According to r2SCAN+D3(BJ), BaSrIn4P4 [P2/m] has an electron band mass of 0.09 m₀.